intermetallic Sc2GaAl (Cmmm) | DFT-PBE | DOS near E_F (about ±0.2 eV): 0.594 states/eV per atom | average band velocity magnitude at E_F: 3.137 10⁵ m/s
intermetallic Fe2CoPdNi4 (Pmmm), -2.25% [010] uniaxial strain | DFT-PBEsol | cell length a: 3.556 angstrom | b: 3.524 angstrom | lattice parameter c: 7.107 angstrom | ρ: 9.544 g/cm3 | nearest-neighbor distance averaged over all atoms: 2.471 angstrom | shortest Ni nearest-neighbour distance: 2.457 angstrom